First-principles data

crystal  space group  system  theory  remark  result
ScNi2Au  P4/mmm  neutral Sc-on-Au antisite, 32-atom cell  vdW-DF3-opt1  -  electronic density of states near the Fermi level (within about 0.4 eV) 0.357 states/eV per atom
RhIn6  P4/mmm  -  v2-sregTM  -  electronic density of states near the Fermi level (within about 0.4 eV) 0.486 states/eV per atom
Ir3Ti2Ca  P4/mmm  -  r2SCAN  doubtful  electronic density of states near the Fermi level (within about 0.4 eV) 0.499 states/eV per atom
CaRuFeSi2  I-4m2  -  HSE06  -  electronic density of states near the Fermi level (within about 0.4 eV) 0.414 states/eV per atom
Pd3AgCu2  P-3m1  -  vdW-DF3-opt2  -  electronic density of states near the Fermi level (within about 0.4 eV) 0.556 states/eV per atom
Ni8PtCa3  R-3m  -  r2SCAN  -  electronic density of states near the Fermi level (within about 0.4 eV) 0.818 states/eV per atom; DOS spin polarization near E_F -49.56 %; maximum site-projected spin moment 0.514 μB
AlAu  P-6m2  In at the Al position, dopant: In, 5.56%  r²SCAN+D4  -  electronic density of states near the Fermi level (within about 0.4 eV) 0.282 states/eV per atom
Cr6ZrGe6  P6/mmm  neutral C interstitial defect, 39-site supercell  LDA  -  electronic density of states near the Fermi level (within about 0.4 eV) 0.855 states/eV per atom
LaRhZn11  P-1  -  PBEsol  -  electronic density of states near the Fermi level (within about 0.4 eV) 0.367 states/eV per atom
Ga9Fe2La  P6/mmm  neutral Ga self-interstitial, 24-site supercell  r2SCAN  -  electronic density of states near the Fermi level (within about 0.4 eV) 0.293 states/eV per atom
TaPd6Bi  P4/mmm  neutral Pd-on-Bi antisite, 32-atom cell  PBEsol  -  electronic density of states near the Fermi level (within about 0.4 eV) 0.462 states/eV per atom
Al2Mo5Ti  P-4m2  neutral Ti-site vacancy, 32-site supercell  HSE06  -  electronic density of states near the Fermi level (within about 0.4 eV) 0.461 states/eV per atom
Pd4ScLa2Sb3  P-4m2  Ag at the Pd position (site 2 of 3), dopant: Ag, 12.5%  HSE06  -  electronic density of states near the Fermi level (within about 0.4 eV) 0.350 states/eV per atom
CaMg6Y  P-6m2  neutral Mg vacancy (site 2 of 2), 48-atom cell  r²SCAN+SOC  -  electronic density of states near the Fermi level (within about 0.4 eV) 0.650 states/eV per atom
GaZr4C2P  P-6m2  -  revTPSS  -  electronic density of states near the Fermi level (within about 0.4 eV) 0.419 states/eV per atom
NbTi3Zr2N6  P3m1  neutral antisite Nb on the Ti sublattice (site 3 of 3), 48-site supercell  MS0  doubtful: the cells may differ in a second way, such as a distortion that only some of them made, so their differences needn't come from the stated change  electronic density of states near the Fermi level (within about 0.4 eV) 0.366 states/eV per atom